At the r²SCAN level, hexagonal LaZnAl (P6₃mc, #186) (+1.12% shear strain between [11-20] and [1-100]) shows an average nearest-neighbour interatomic distance of 2.838 Å, a minimum first-shell distance around Zn of 2.693 Å and a d_max from Zn to its first coordination shell of 2.725 Å.

At the r2SCAN+rVV10 level, tetragonal YbFe₂Ge₂ (I4/mmm, #139) (spins alternating (001) planes) shows a magnetic moment per atom of 0.00 μB/atom.

According to LDA (VWN), tetragonal dinickel germanide (Ni₂Ge) (P4/nmm, #129) (+2% biaxial strain in the (001) plane) has an electronic density of states near the Fermi level (within about 0.2 eV) of 0.301 states/eV per atom.

At the GGA-PBEsol level, cubic TiIrCuIn (F4̄3m, #216) shows a bulk modulus K of 180 GPa.